Simulation summary

transition-state theory on r2SCAN+rVV10 gives the reaction Sn-O-H* + LaCp3 → Sn-O-La(C5H5)2* + CpH (next cycle's ligand exchange; following O-H* + SnCl4 → O-SnCl3* + HCl and then O-SnCl3* + H2O → O-SnCl2(OH)* + HCl and then O-SnCl2(OH)* + H2O → O-SnCl(OH)2* + HCl and then O-SnCl(OH)2* + H2O → O-Sn(OH)3* + HCl; the grafted Sn is bonded to one O and one OH of the surface) on α-cristobalite SiO2(101) with 4.9 single silanols per nm² (1.63 nm² cell) (remark: this method missed its lab check on barriers; the products lie above the transition state; the starting surface has a lower form) a log10 k for the surface reaction of the adsorbed reactant (k in s⁻¹, 100 °C) of 2.9, a log10 k for the surface reaction of the adsorbed reactant (k in s⁻¹, 200 °C) of 5.0, a log10 k for the surface reaction of the adsorbed reactant (k in s⁻¹, 300 °C) of 6.3 and a log10 k for the surface reaction of the adsorbed reactant (k in s⁻¹, 400 °C) of 7.2.
PBEsol ΔSCF on r2SCAN+rVV10 geometries predicts that a Si atom (bonded to 2 H and 2 N, and to O of the surface) of intact adsorbed SiH2(NMe2)2 on hydroxylated (-111) surface of monoclinic HfO2 with 2.3 terminal and 2.3 bridging OH groups per nm² (coverage 0.76 per nm²) (remark: its lab check passed, but had no case like this; a bond of the surface opens) has a Si 2p3/2 binding energy (referenced to the vacuum level of the adsorbate-free surface, calibrated to one measured line) of 106.02 eV.